DFT results

With r2SCAN+rVV10 with HSE06 band edges, we obtain for P2₁3 FeSi(110) on top of Pnma Bi₂S₃(100) a valence-band offset (film minus the substrate) of 0.677 eV and a conduction-band offset (film minus the substrate) of 0.507 eV.

With r2SCAN+rVV10, we obtain for orthorhombic Ti₆SiC₄ (space group Cmcm) a r2SCAN+rVV10 work of adhesion Wad with Zn(0001) of 2.66 J/m² and a ratio of work of adhesion to work of cohesion for the interface with Zn(0001) (DFT, r2SCAN+rVV10) of 2.236.

With r2SCAN+rVV10, we obtain for an I4̄2d AgInSe₂(110)/F4̄3m CdS(110) stack a work of separation of 0.977 J/m², a minimum interfacial distance of 2.45 Å and a dipole-induced potential shift at the interface of 0.173 eV.

Calculations on a R3̄m RbDyO₂(101̄4)/P6₃/mmc MoSe₂(0001) stack, fit 2 with r2SCAN+rVV10 yield a work of separation of 0.366 J/m², a minimum interfacial distance of 3.34 Å and a dipole-induced potential shift at the interface of -0.765 eV.

With r2SCAN+rVV10 with HSE06 band edges, we obtain for Ni(111) on LaAlO3(11−20) (rhombohedral perovskite structure) a φBn of 1.60 eV.

With r2SCAN+rVV10, we obtain for a Fm3̄m Na₂S(110)/I4̄2d CuInSe₂(110) stack a work of separation of 0.617 J/m², a minimum interfacial distance of 2.51 Å and a dipole-induced potential shift at the interface of -1.36 eV.

With r2SCAN+rVV10, we obtain for a Pnma CaH₂(001)/Pmc2₁ AlGaN₂(010) [wurtzite (10-10)] stack a work of separation of 1.61 J/m², a minimum interfacial distance of 1.63 Å and a dipole-induced potential shift at the interface of -1.90 eV.

Calculations on Fm-3m Mg2Si(110) on P63/mmc MoTe2(0001), fit 2 with r2SCAN+rVV10 with HSE06 band edges yield a valence-band offset (film minus the substrate) of 0.866 eV and a conduction-band offset (film minus the substrate) of 0.195 eV.

With r2SCAN+rVV10, we obtain for a Pm3̄m YB₆(110)/Pm3̄m LaMg(110) stack, fit 3 a work of separation of 3.83 J/m², a minimum interfacial distance of 2.30 Å and a contact potential Vc of 2.13 eV.

Calculations on Pm-3m VRh3(100) on F-43m SiGe(110), fit 2 with r2SCAN+rVV10 with HSE06 band edges (remark: this method failed a lab check: a barrier's change between two metals on one substrate) yield a φBn of 0.772 eV and a φBp of 0.236 eV.

Calculations on P6/mmm TaB2(0001) on R-3m Sr3V2O8(01-15), fit 2 with r2SCAN+rVV10 (remark: this method failed a lab check: work of separation) yield a work of separation of 1.89 J/m².

With r2SCAN+rVV10, we obtain for a P6₃/mmc Mg(101̄0)/Pmc2₁ InGaN₂(100) [wurtzite (11-20)] stack a minimum interfacial distance of 1.99 Å and a dipole-induced potential shift at the interface of -0.695 eV.